Calculated properties

thermal ALD of Ir on Ir(100) from Ir(CH2CHCHCH2)Cp, then O3, doses: 10 Pa for 2 s then 100 Pa for 10 s, with 5 s purges / a mean-field microkinetic model on optB88-vdW//rev-vdW-DF2 (worse than guessing on published processes) (remark: this model missed its lab check; depends on steps whose barriers are unknown; the model has no sink for the precursor's carbon, so any that stays limits growth; no sign that the precursor is stable; near this end, the outcome rests on a by-product's vapour pressure, which is very unsure) / highest temperature of the ALD window, scanned from 50 to 400 °C: 375 °C